Calculated properties

Formula; Symmetry; Theory; Volume per atom [Å3/atom]
copper germanium sulfide; #8; PBEsol; 18